DFT results

* Ba₈As₅H (space group I4̄): diffusion Monte Carlo on cohesion (with LDA's fixed nodes) DMC cohesive energy 3.47 eV atom⁻¹
* Be₂SiC₂ (space group P4̄m2): diffusion Monte Carlo on cohesion (with LDA's fixed nodes) DMC cohesive energy 5.36 eV atom⁻¹
* BaSe2O5 (space group P21/c): diffusion Monte Carlo on cohesion (with LDA's fixed nodes) DMC cohesive energy 4.13 eV atom⁻¹
* γ-LiAlSiO₄: diffusion Monte Carlo on cohesion (with LDA's fixed nodes) DMC cohesive energy 6.062 eV atom⁻¹
* breyite (CaSiO₃): diffusion Monte Carlo on cohesion (with LDA's fixed nodes) DMC cohesive energy 6.29 eV atom⁻¹
* C₂N₂ (space group Pbca): diffusion Monte Carlo on cohesion (with LDA's fixed nodes) DMC cohesive energy 5.503 eV atom⁻¹